Computed values

compound  space group  functional  result
La<sub>2</sub>Ni<sub>4</sub>AuAs<sub>3</sub>  P-4m2, tetragonal  r2SCAN  imaginary part of the dielectric constant due to interband transitions at 3 eV 9.7; imaginary part of the dielectric constant due to interband transitions at 5 eV 7.9
BaZn<sub>2</sub>Ga<sub>6</sub>  P4/mmm, tetragonal  r2SCAN  imaginary part of the dielectric constant due to interband transitions at 3 eV 15; imaginary part of the dielectric constant due to interband transitions at 5 eV 3.6
MoNi<sub>3</sub>Pd<sub>3</sub>  P6<sub>3</sub>/m, hexagonal  r2SCAN  imaginary part of the dielectric constant due to interband transitions at 3 eV 18; imaginary part of the dielectric constant due to interband transitions at 5 eV 6.4
TiTaMnCo  F-43m, cubic  r2SCAN  imaginary part of the dielectric constant due to interband transitions at 3 eV 26; imaginary part of the dielectric constant due to interband transitions at 5 eV 16
CeGa<sub>2</sub>Al<sub>2</sub>  I4/mmm, tetragonal  r2SCAN  imaginary part of the dielectric constant due to interband transitions at 0.5 eV 53; imaginary part of the dielectric constant due to interband transitions at 0.75 eV 38; imaginary part of the dielectric constant due to interband transitions at 1 eV 37; imaginary part of the dielectric constant due to interband transitions at 1.25 eV 38; imaginary part of the dielectric constant due to interband transitions at 1.5 eV 32; imaginary part of the dielectric constant due to interband transitions at 2 eV 24
TiIrGa<sub>5</sub>  P4/mmm, tetragonal  r2SCAN  imaginary part of the dielectric constant due to interband transitions at 3 eV 15; imaginary part of the dielectric constant due to interband transitions at 5 eV 11
Hf<sub>4</sub>GaN<sub>2</sub>  Cmcm, orthorhombic  r2SCAN  imaginary part of the dielectric constant due to interband transitions at 0.5 eV 42; imaginary part of the dielectric constant due to interband transitions at 0.75 eV 30; imaginary part of the dielectric constant due to interband transitions at 1 eV 30; imaginary part of the dielectric constant due to interband transitions at 1.25 eV 25; imaginary part of the dielectric constant due to interband transitions at 1.5 eV 23; imaginary part of the dielectric constant due to interband transitions at 2 eV 17
ZnGaAl  C2/m, monoclinic  r2SCAN  imaginary part of the dielectric constant due to interband transitions at 0.5 eV 117; imaginary part of the dielectric constant due to interband transitions at 0.75 eV 78; imaginary part of the dielectric constant due to interband transitions at 1 eV 47; imaginary part of the dielectric constant due to interband transitions at 1.25 eV 37; imaginary part of the dielectric constant due to interband transitions at 1.5 eV 55; imaginary part of the dielectric constant due to interband transitions at 2 eV 35